Formula	Space group	System	Method	Remark	Result
Ti$_{2}$VSi$_{2}$Ge	Cmmm, No. 65	-	DFT (PBEsol)	-	DOS near E$_{F}$ (about ±0.4 eV) 0.680 states/eV per atom
Nb$_{9}$Mo$_{7}$	Pm$\bar{3}$m, No. 221	substitutional vanadium impurity at the Nb site (next to 7 Mo and 1 Nb), 1/18 substitution	hybrid DFT (HSE06)	-	DOS near E$_{F}$ (about ±0.4 eV) 0.641 states/eV per atom
AlB2	P6/mmm	Pd substituting for Al, 1 in 24	hybrid DFT (HSE06)	-	DOS near E$_{F}$ (about ±0.4 eV) 0.115 states/eV per atom
6R-tantalum diselenide	-	$\mathrm{As_{Se}}$ (site 1 of 4), 1/16 substitution	DFT (r2SCAN)	doubtful: the cells may differ in a second way, such as a distortion that only some of them made, so their differences needn't come from the stated change	DOS near E$_{F}$ (about ±0.4 eV) 0.494 states/eV per atom
Sc$_{2}$PtPd	P4/mmm, No. 123	-	r2SCAN+rVV10	-	DOS near E$_{F}$ (about ±0.4 eV) 0.597 states/eV per atom
CaCr$_{2}$B$_{6}$	Immm, No. 71	$\mathrm{N_{i}}^{×}$, calculated in a cell of 27 atoms	hybrid DFT (HSE06)	-	DOS near E$_{F}$ (about ±0.4 eV) 0.312 states/eV per atom
RuCuZn$_{2}$	C2/m, No. 12	$\mathrm{O_{i}}^{×}$, calculated in a cell of 36 atoms	hybrid DFT (HSE06)	-	DOS near E$_{F}$ (about ±0.4 eV) 0.371 states/eV per atom
MnCoZn$_{2}$	P4mm, No. 99	$\mathrm{V_{Co}}^{×}$, calculated in a cell of 32 atoms	DFT (r2SCAN)	-	DOS near E$_{F}$ (about ±0.4 eV) 0.516 states/eV per atom; spin polarization around the Fermi energy -23.14 %; net spin magnetization integrated over the cell 8.539 μ_B; largest on-site spin moment 3.961 μ_B
FeCoPt$_{2}$	I4/mmm, No. 139	$\mathrm{B_{i}}^{×}$, calculated in a cell of 32 atoms	DFT (PBEsol)	-	DOS near E$_{F}$ (about ±0.4 eV) 0.878 states/eV per atom; spin polarization around the Fermi energy -43.73 %; net spin magnetization integrated over the cell 42.07 μ_B; largest on-site spin moment 2.992 μ_B
G-phase Ti$_{6}$Co$_{7}$Al$_{16}$	-	$\mathrm{Zn_{Co}}$ (site 1 of 2), 1/7 substitution	DFT-LDA	-	DOS near E$_{F}$ (about ±0.4 eV) 0.556 states/eV per atom
NpOs$_{2}$Si$_{2}$	I4/mmm, No. 139	-	vdW-DF2	-	DOS near E$_{F}$ (about ±0.4 eV) 1.002 states/eV per atom; spin polarization around the Fermi energy 45.08 %; largest on-site spin moment 3.422 μ_B
NbNi$_{5}$	F$\bar{4}$3m, No. 216	$\mathrm{V_{Ni}}^{×}$ (6-fold site), calculated in a cell of 24 atoms	DFT (PBEsol)	-	DOS near E$_{F}$ (about ±0.4 eV) 1.137 states/eV per atom
In$_{3}$S$_{4}$	I4$_{1}$/amd, No. 141	$\mathrm{Ge_{In}}$ (6-fold site), 1/12 substitution	DFT (PBEsol)	-	DOS near E$_{F}$ (about ±0.4 eV) 0.271 states/eV per atom
LaIrCoP$_{2}$	I$\bar{4}$m2, No. 119	-	DFT (PBEsol)	-	DOS near E$_{F}$ (about ±0.4 eV) 0.645 states/eV per atom; Hill-averaged shear modulus G$_{H}$ 52.88 GPa; modulus of elasticity (Hill average) 140.2 GPa; second-order elastic constant C$_{11}$ 251.6 GPa; second-order elastic constant C$_{12}$ 119.2 GPa; second-order elastic constant C$_{13}$ 92.34 GPa
Mg12AuIn3	P4/mmm	neutral Mg vacancy (site 5 of 5), 32-atom cell	mBEEF	doubtful	DOS near E$_{F}$ (about ±0.4 eV) 0.432 states/eV per atom
Ca$_{2}$Rh$_{4}$InSb$_{3}$	C222, No. 21	$\mathrm{Pb_{Sb}}$ (4-fold site), 1/9 substitution	DFT (r2SCAN)	-	DOS near E$_{F}$ (about ±0.4 eV) 0.574 states/eV per atom
HfPt6Ga	P4/mmm	-	hybrid DFT (HSE06)	-	DOS near E$_{F}$ (about ±0.4 eV) 0.400 states/eV per atom
ordered ScHf$_{0.75}$Zr$_{0.25}$N$_{2}$	R$\bar{3}$m, No. 166	$\mathrm{C_{N}}$ (next to 2 Hf, 3 Sc and 1 Zr), 1/16 substitution	SOGGA	-	DOS near E$_{F}$ (about ±0.4 eV) 0.213 states/eV per atom
NbCo$_{4}$Au	F$\bar{4}$3m, No. 216	-	hybrid DFT (HSE06)	doubtful: the run may have ended in a false, metastable or unconverged electronic or spin state	DOS near E$_{F}$ (about ±0.4 eV) 0.587 states/eV per atom; spin polarization around the Fermi energy -52.78 %; largest on-site spin moment 2.022 μ_B
Ni$_{5}$Al$_{3}$	Cmmm, No. 65	$\mathrm{Ag_{Ni}}$ (next to 6 Al and 7 Ni), 1/20 substitution	hybrid DFT (HSE06)	-	DOS near E$_{F}$ (about ±0.4 eV) 0.321 states/eV per atom
HfFePtAl	F$\bar{4}$3m, No. 216	$\mathrm{Zn_{Al}}$, 1/8 substitution	DFT (PBEsol)	-	DOS near E$_{F}$ (about ±0.4 eV) 0.511 states/eV per atom; spin polarization around the Fermi energy 41.28 %; net spin magnetization integrated over the cell 7.012 μ_B; largest on-site spin moment 1.001 μ_B
Sc$_{4}$AsS$_{3}$	I4/mmm, No. 139	-	MS0	-	DOS near E$_{F}$ (about ±0.4 eV) 0.455 states/eV per atom
ReMoB$_{4}$	Cm, No. 8	-	TM	-	DOS near E$_{F}$ (about ±0.4 eV) 0.251 states/eV per atom
Fe$_{4}$PtNi	P2/m, No. 10	-	mBEEF	-	DOS near E$_{F}$ (about ±0.4 eV) 0.687 states/eV per atom; spin polarization around the Fermi energy -57.03 %; largest on-site spin moment 2.881 μ_B